Simulation summary

According to optPBE-vdW, the Si_Ge^× defect (site 4 of 4) in GeSiC (P1, no. 1) (48-atom cell, from the pure elements) (remark: doubtful: it includes the strain energy of another functional's geometry) has a defect formation energy of -0.64 eV.
According to HSE06 hybrid DFT, the (110) surface plane of Y3Ru2Zn (P4/mmm, no. 123) (4.8 Å film) (remark: doubtful: it includes the strain energy of another functional's geometry) has a specific surface energy of 1.37 J m⁻².